Calculated properties

Formula  Space group  Case  Theory  Small-strain longitudinal modulus [GPa]
Co  P63/mmc  in uniaxial strain normal to (11-20), lateral lattice held  GGA-PBEsol  417